Calculated properties

amorphous HfO$_{2}$ with 6.7 OH per nm², then with OH replaced by Cl at 6.7 per nm², recoil ejection of HfCl from the surface, collective outward-normal kick to HfCl, 2 Hf-O and 3 Hf-Cl surface bonds, Hf 2.37 Å below the highest atom, 1.19 nm² cell, 0 K by r²SCAN molecular dynamics (remark: not checked against measurements; may be off, as the trajectory didn't conserve energy well; a learned potential made the glass; the threshold for a recoil of one of its atoms alone could be quite different) -> threshold recoil energy at which the Hf leaves as HfCl$_{2}$O 15.0 eV